{"compound": "Ru", "space_group": "P6_3/mmc", "system": "ordered Cd-for-Ru substitution (1 per 16 Ru sites), neutral Ru15Cd supercell, space group P-6m2, uniaxial tension along [0001], all other stress components relaxed", "method": "RPBE", "true stress σ at a tensile strain of 1% [GPa]": 4.11, "true stress σ at a tensile strain of 2.5% [GPa]": 9.75, "true stress σ at a tensile strain of 5% [GPa]": 17.7, "true stress σ at a tensile strain of 7.5% [GPa]": 23.1, "true stress σ at a tensile strain of 10% [GPa]": 25.6, "true stress σ at a tensile strain of 12.5% [GPa]": 26.7}
{"compound": "Mo", "space_group": "Im-3m", "system": "ordered alloy with Hf on 1 of 16 Mo sites, neutral Mo15Hf cell of symmetry Pm-3m, in tension along [100], other stresses relaxed", "method": "r2SCAN meta-GGA", "true stress σ at a tensile strain of 13.4% [GPa]": 29.2, "true stress σ at a tensile strain of 15% [GPa]": 29.0, "true stress σ at a tensile strain of 17.5% [GPa]": 28.1}